| Crystal | System | Theory | Remark | Result |
|---|---|---|---|---|
| SiH(a) → H(a) + Si(a) on the (110) face of molybdenum precovered with silicon at 14.3 atoms/nm² | surface cell area 1.12 nm² | harmonic transition-state theory on optB88-vdW//rev-vdW-DF2 | the same calculation in rev-vdW-DF2 missed its lab check on clean surfaces' barriers; the surface itself rearranges; the layer rearranges into a higher form than its reference, and a lower one may exist | log10 of the backward rate constant in s⁻¹ (300 °C, per site at unit coverages) 7.8 |
| the reaction Al(Me-amd)(CH3)2* → Al(CH3)2* + Me-amd* on Al/Ni-terminated NiAl(110) | Me-amd: N,N'-dimethylacetamidinate | harmonic transition-state theory on RPBE//rev-vdW-DF2 | - | log10 of the backward rate constant in s⁻¹ (300 °C, per site at unit coverages) 6.7; log10 of the reaction probability per collision from the gas (300 °C) -14.4 |
| reaction Co(iPr-amd)2* → Co(iPr-amd)* + iPr-amd* on Co/Si-terminated CoSi(100) | iPr-amd: N,N'-diisopropylacetamidinate | harmonic transition-state theory on RPBE//rev-vdW-DF2 | may be bound too weakly, as this method favours another spin; the barrier may be far too high, as the path may not begin at the reactant's lowest pose; only an estimate, as no saddle converged | log10 of the backward rate constant in s⁻¹ (300 °C, per site at unit coverages) -11.8; log10 of the reaction probability per collision from the gas (300 °C) -19.2 |
| surface step CNH₂(ads) → NH₂(ads) + C(ads) on C54-phase TiSi₂(111) with Si termination | - | harmonic transition-state theory on RPBE//rev-vdW-DF2 | the surface itself rearranges | log10 of the backward rate constant in s⁻¹ (300 °C, per site at unit coverages) 0.3 |
| reaction Ir(EtCp)(cod)* → Ir(cyclo[CH2CH2CHCHCH2CHCHCH])(EtCp)* + H* on Al/Ir-terminated IrAl(110) | cod: 1,5-cyclooctadiene | harmonic transition-state theory on RPBE//rev-vdW-DF2 | - | log10 of the backward rate constant in s⁻¹ (300 °C, per site at unit coverages) 8.6; log10 of the reaction probability per collision from the gas (300 °C) -14.1 |
| Br atom transfer from adsorbed SiHBr₂ to the Si-terminated TaSi₂(101̄2) surface, leaving SiHBr* | - | harmonic transition-state theory on RPBE//rev-vdW-DF2 | the surface itself rearranges; no saddle was found on the path | log10 of the backward rate constant in s⁻¹ (300 °C, per site at unit coverages) 6.6 |
| reaction star-C4* → CCC* + C* on Al/Sc-terminated Al3Sc(111) | star-C4: three bare carbon atoms around a fourth | harmonic transition-state theory on RPBE//rev-vdW-DF2 | an adsorbed atom has sunk below the surface | log10 of the backward rate constant in s⁻¹ (300 °C, per site at unit coverages) -6.5 |
| acac-release step SiH₃OC(CH₃)(CHC(CH₃)(O))* ⟶ acac* + SiH₃* at the Ru(0001) surface | acac: acetylacetonate | harmonic transition-state theory on RPBE//rev-vdW-DF2 | it probably has a faster way to split; only an estimate, as no saddle converged; a reactant or product has no intact minimum | log10 of the backward rate constant in s⁻¹ (300 °C, per site at unit coverages) 4.5 |
| the reaction Ti(N(CH3)2)4* → Ti(N(CH3)2)3* + N(CH3)2* on Al-terminated γ-TiAl(110) | - | harmonic transition-state theory on RPBE//rev-vdW-DF2 | - | log10 of the backward rate constant in s⁻¹ (300 °C, per site at unit coverages) -0.5; log10 of the reaction probability per collision from the gas (300 °C) -17.8 |
| the reaction CH3CH(CH3)NCHCHNC(CH3)CH3* → CH3CH(CH3)NCHCHNC(CH2)CH3* + H* on Ni/Si-terminated NiSi(111) | - | harmonic transition-state theory on rev-vdW-DF2 | this method missed its lab check on barriers | log10 of the backward rate constant in s⁻¹ (300 °C, per site at unit coverages) -1.2 |
| cyclo[C(CH₃)(SiCl)CHCHCHCH]* → MeCp* + SiCl* on Si-terminated PtSi(011) (b < a < c) | - | harmonic transition-state theory on optB88-vdW//rev-vdW-DF2 | the same calculation in rev-vdW-DF2 missed its lab check on barriers; no saddle, as the path falls straight to the products | log10 of the backward rate constant in s⁻¹ (300 °C, per site at unit coverages) 7.7 |
| the reaction HfHCl* → HfCl* + H* on Hf/N-terminated HfN(100) | - | harmonic transition-state theory on rev-vdW-DF2 | this method missed its lab check on barriers; the program warned about an electronic state | log10 of the backward rate constant in s⁻¹ (300 °C, per site at unit coverages) 9.7 |
| bond scission in SiHI₂* yielding SiHI* + I* on hexagonal MoSi₂(101̄1) terminated by Si atoms | - | harmonic transition-state theory on optB88-vdW//rev-vdW-DF2 | the same calculation in rev-vdW-DF2 missed its lab check on barriers; the surface itself rearranges | log10 of the backward rate constant in s⁻¹ (300 °C, per site at unit coverages) 5.7 |
| the reaction Al(CH3CH(CH2)CH3)2* + CuI* → Al(CH3CH(CH2)CH3)2I* + Cu* on Al-terminated θ-CuAl2(001) | - | harmonic transition-state theory on rev-vdW-DF2 | this method missed its lab check on barriers; the surface itself rearranges; the barrier may be too low, as DFT didn't follow the whole path | log10 of the backward rate constant in s⁻¹ (300 °C, per site at unit coverages) 5.1 |
| the reaction C2H6* → 2 CH3* on Ir(211) | - | harmonic transition-state theory on RPBE//rev-vdW-DF2 | - | log10 of the backward rate constant in s⁻¹ (300 °C, per site at unit coverages) -7.0; log10 of the reaction probability per collision from the gas (300 °C) -17.8 |
| the reaction cyclo[CH(SiI3)CHCHCHCH]* → cyclo[CH(SiI2)CHCHCHCH]* + I* on Si-terminated NbSi2(10-12) | - | harmonic transition-state theory on RPBE//rev-vdW-DF2 | a bond is so stretched that an adsorbate may be little more than its pieces; the surface itself rearranges; the barrier may be too low, as DFT didn't follow the whole path | log10 of the backward rate constant in s⁻¹ (300 °C, per site at unit coverages) -3.6 |
| the reaction Al(Me-amd)(CH3)2* → Al(CH3)2* + Me-amd* on Al/Co-terminated CoAl(110) | Me-amd: N,N'-dimethylacetamidinate | harmonic transition-state theory on rev-vdW-DF2 | this method missed its lab check on barriers; the barrier may be far too high, as the path may not begin at the reactant's lowest pose | log10 of the backward rate constant in s⁻¹ (300 °C, per site at unit coverages) 7.5; log10 of the reaction probability per collision from the gas (300 °C) 0.0 |
| reaction Rh(cod)(Cp)* → Rh(cyclo[CH2CH2CHCHCH2CHCHCH])(Cp)* + H* on Rh(111) | cod: 1,5-cyclooctadiene | harmonic transition-state theory on optB88-vdW//rev-vdW-DF2 | the same calculation in rev-vdW-DF2 missed its lab check on barriers; a bond is so stretched that an adsorbate may be little more than its pieces | log10 of the backward rate constant in s⁻¹ (300 °C, per site at unit coverages) -6.4 |
| bond scission in Mo(NH₂)(HF)F₄* to give Mo(NH₂)F₄* and HF* on a β-Mo₂N(001) slab terminated by Mo and N atoms | - | harmonic transition-state theory on rev-vdW-DF2 | this method missed its lab check on barriers; the program warned about an electronic state; no saddle, as the path falls straight to the products; a reactant or product has no intact minimum; further bonds break past the saddle | log10 of the backward rate constant in s⁻¹ (300 °C, per site at unit coverages) -7.5 |
| NH₃_ad + Cl_ad → NH₂_ad + HCl_ad on TiSi(210) (Si-terminated, b < c < a) | - | harmonic transition-state theory on r²SCAN+rVV10//rev-vdW-DF2 | the same calculation in rev-vdW-DF2 missed its lab check on barriers | log10 of the backward rate constant in s⁻¹ (300 °C, per site at unit coverages) 11.1 |
| reaction Al(C2H5)2* + TiCpCl3* → Al(C2H5)2Cl* + TiCpCl2* on Al-terminated Al3Ti(110) | - | harmonic transition-state theory on r²SCAN+rVV10//rev-vdW-DF2 | the same calculation in rev-vdW-DF2 missed its lab check on barriers; may include the slab's own magnetism | log10 of the backward rate constant in s⁻¹ (300 °C, per site at unit coverages) 4.6 |
| dissociation of adsorbed Co(CH₃N(CH₃)CH₂CHN(CH₃)CH₃)Cl₂ into adsorbed CoCl₂ and adsorbed CH₃N(CH₃)CH₂CHN(CH₃)CH₃ on Co(0001) | - | harmonic transition-state theory on RPBE//rev-vdW-DF2 | a reactant or product has no intact minimum | log10 of the backward rate constant in s⁻¹ (300 °C, per site at unit coverages) 5.0 |
| CNH_ads → CN_ads + H_ads on silicon-terminated tetragonal WSi₂(112) | - | harmonic transition-state theory on optB88-vdW//rev-vdW-DF2 | the same calculation in rev-vdW-DF2 missed its lab check on barriers | log10 of the backward rate constant in s⁻¹ (300 °C, per site at unit coverages) 0.4 |
| the reaction Ta(HI)(NH)I4* → Ta(NH)I4* + HI* on N-terminated ε-TaN(10-11) | - | harmonic transition-state theory on optB88-vdW//rev-vdW-DF2 | the same calculation in rev-vdW-DF2 missed its lab check on barriers; a reactant or product has no intact minimum; further bonds break past the saddle | log10 of the backward rate constant in s⁻¹ (300 °C, per site at unit coverages) -13.7 |
| the reaction TaHCl4* → TaCl4* + H* on Al-terminated Al3Ta(110) | - | harmonic transition-state theory on rev-vdW-DF2 | this method missed its lab check on barriers; the program warned about an electronic state | log10 of the backward rate constant in s⁻¹ (300 °C, per site at unit coverages) 9.0 |
| surface reaction SiCl₃CH₃_ads → CH₃_ads + SiCl₃_ads on CoSi₂(111), Si termination | - | harmonic transition-state theory on RPBE//rev-vdW-DF2 | a structure isn't fully relaxed | log10 of the backward rate constant in s⁻¹ (300 °C, per site at unit coverages) -4.1; log10 of the reaction probability per collision from the gas (300 °C) -22.2 |
| the reaction AlH(CH3)2* → Al(CH3)2* + H* on Al/Rh-terminated RhAl(110) | - | harmonic transition-state theory on optB88-vdW//rev-vdW-DF2 | the same calculation in rev-vdW-DF2 missed its lab check on barriers | log10 of the backward rate constant in s⁻¹ (300 °C, per site at unit coverages) 13.1; log10 of the reaction probability per collision from the gas (300 °C) 0.0 |
| reaction SiFN(CH₃)₂* → N(CH₃)₂* + SiF* on Si-terminated MnP-type RhSi(011) (axes b < a < c) | - | harmonic transition-state theory on RPBE//rev-vdW-DF2 | a lower minimum than the products' lies just after the saddle | log10 of the backward rate constant in s⁻¹ (300 °C, per site at unit coverages) 10.1 |
| the reaction CH3I* → CH3* + I* on Cu(111) | - | harmonic transition-state theory on RPBE//rev-vdW-DF2 | - | log10 of the backward rate constant in s⁻¹ (300 °C, per site at unit coverages) 0.5; log10 of the reaction probability per collision from the gas (300 °C) -9.8 |
| splitting of chemisorbed Ni(NO) into a nickel adatom and adsorbed NO on Ni(111) | - | harmonic transition-state theory on r²SCAN+rVV10//rev-vdW-DF2 | the same calculation in rev-vdW-DF2 missed its lab check on barriers | log10 of the backward rate constant in s⁻¹ (300 °C, per site at unit coverages) 11.9 |
| the reaction cyclo[CCCHCHCH]* → CHCHCHCC* on Al-terminated RuAl(100) precovered with 5.6 Cl per nm² | 1.07 nm² cell | harmonic transition-state theory on optB88-vdW//rev-vdW-DF2 | the same calculation in rev-vdW-DF2 missed its lab check on clean surfaces' barriers; the surface itself rearranges; the search may have missed a lower arrangement of the layer | log10 of the backward rate constant in s⁻¹ (300 °C) 6.9 |
| the reaction SiBr4* → SiBr3* + Br* on Si-terminated Mo3Si(110) | - | harmonic transition-state theory on RPBE//rev-vdW-DF2 | DFT didn't follow the whole path | log10 of the backward rate constant in s⁻¹ (300 °C, per site at unit coverages) -1.2; log10 of the reaction probability per collision from the gas (300 °C) -9.7 |